Calculated properties

[PBEsol + defect scattering theory] RuSi (space group Pm-3m), off-center C on Si's site (remark: not checked against measurements): specific residual resistivity (dilute limit) = 8.79 μΩ cm per at.%
[r2SCAN+rVV10] wurtzite-type GaN with magnesium substituted on 8.33% and zirconium on 8.33% of the cation sites, stress-free, one quasi-random Ga40Mg4Zr4N48 cell, lowest unconstrained path found for polarization reversal in 48 formula units: volume per cation at the transition state = 24.02 Å³, (c/a)_TS = 1.622, computed E_gap (at the transition state) = 2.05 eV